Calculated properties

- tetragonal Sc2Si3N4O3 (space group P-421m): AM05 computed minimum vertical band gap 2.883 eV
- trigonal Ba2TiSbS6 (space group P-3m1): r2SCAN+rVV10 density of states N(E) averaged over approximately EF ± 0.2 eV 0.163 states/eV per atom
- GeScInSe4 (space group I-4m2), +1% biaxial strain in the (001) plane: DFT-PBEsol density of states N(E) averaged over approximately EF ± 0.2 eV 0.215 states/eV per atom, energy difference ΔE with respect to the unstrained lattice 2.018 meV per atom, mean in-plane stress σ∥ (positive = tensile) 1.435 GPa
- P2Se3, sheet, +2% uniaxial strain in its plane, at right angles to a shortest lattice vector: HSEsol computed band-gap energy 2.6 eV
- cubic Laves phase Au2Na, -0.75% [110] uniaxial strain: PET-OMAD-S (machine-learned potential) energy difference ΔE with respect to the unstrained lattice 0.287 meV per atom, uniaxial stress σ (positive in tension) -0.633 GPa
- tetragonal K3BaSe2Br (space group P4/mmm): B3LYP computed band-gap energy 2.1 eV
- orthorhombic ZnAl4 (space group Ccce): DFT-PBEsol (remark: without LO-TO splitting) highest phonon wavenumber at q = 0 (without LO–TO splitting) 323 cm-1
- rhombohedral Hg2PF (space group R3m): DFT-PBEsol formation energy -0.4 eV/atom